Computed values

We ran LDA on Ca substituting for Mg (next to 4 Pt and 4 Rh) in Mg3RhPt2 (space group P-3m1) (1 in 24) (remark: doubtful: it includes the strain energy of another functional's geometry) and found that its substitution energy E_sub is 0.76 eV.
When PtIr3Nb4Ca2 (space group Amm2) is calculated with PBEsol, the mean atomic volume is 20.4 Å³ per atom.
We ran r2SCAN+SOC on Ir (space group C2/m) and found that its density of states N(E) averaged over approximately EF ± 0.4 eV is 1.022 states/eV per atom.
When ZrCu2Na2S4 (space group C2/m) is calculated with HSE12s, the computed minimum direct band gap is 0.914 eV.
We ran PBEsol on Al4Pd5Ta(101) (space group P4/mmm) (d_slab = 8.7 Å) and found that its vacuum work function is 4.34 eV.
When CdCaBaAs2(100) (space group Cmc2_1) (d_slab = 6.6 Å) is calculated with PBEsol, the ionization potential (IP) is 3.77 eV.
When a neutral iridium-site vacancy in IrRb4O4 (space group C2/m) (supercell of 36 atoms) is calculated with PBEsol, the M_tot per cell is 9 μB and the maximum spin magnetic moment on a single atom is 0.953 μB.
We ran r2SCAN on an ultrathin sheet of TlMoOI4 (space group C2) (layer number N = 1) (remark: not the ground state) and found that its conduction band minimum below the vacuum level is 5.14 eV.